Y₂Ge₂Te₅ (space group No. 164), ordering with P3̄m1 symmetry, 43% of pairs unlike
functional: rVV10
remark: doubtful
DOS within ~0.4 eV of E_F: 0.193 states/eV per atom

In₂GaAs₃ (space group No. 44)
functional: r2SCAN
remark: doubtful; without LO-TO splitting
maximum zone-center phonon frequency (no LO-TO splitting): 248 1/cm

Al₂AsSb (space group No. 31), under uniaxial strain of -4.5% in the [010] direction, other dimensions fixed
functional: GW (G0W0@PBE)
calculated band gap: 1.30 eV

PbTiTa₂Se₈ (space group No. 8), +2.4% equibiaxial strain in (001)
functional: PBEsol
lattice parameter along the a axis: 19.07 Å
b lattice parameter: 5.112 Å
c: 6.773 Å
mass density: 6.331 g/cm3
⟨d_NN⟩: 2.475 Å
smallest first-neighbour distance of selenium: 2.367 Å